NbO4Y (P2/c), initial space group Pc
functional: PBEsol
E − E(P2/c): 0.00 meV/atom

ZnWO4 (I41/a)
functional: LDA
remark: doubtful: it includes the strain energy of another functional's geometry
E − E(P2/c): 149.7 meV/atom